Calculated properties

r2SCAN+U + spin-orbit coupling gives trigonal SrNiTeO₆ in P312 (remark: The holes are so heavy that they may hop rather than move in bands, which the calculation assumes) a undoped Seebeck coefficient (900 K) of -427 μV/K.

r2SCAN + spin-orbit coupling gives hexagonal CaZnSi in P6₃/mmc (remark: The undoped crystal's own electrons and holes change the coefficient by 10 μV/K or more up to 10²⁰ per cm³ at 300 K, up to 10²⁰ at 600 K and up to 10²⁰ at 900 K, and the second set's often at heavier doping and lower temperature too. Those values, of which some even have their sign reversed, hang on the overlap, and on giving electrons and holes the same relaxation time. r2SCAN can close a real gap. HSE06 gives these bands no gap) a undoped Seebeck coefficient (300 K) of -20 μV/K, a undoped Seebeck coefficient (600 K) of -26 μV/K and a undoped Seebeck coefficient (900 K) of -25 μV/K.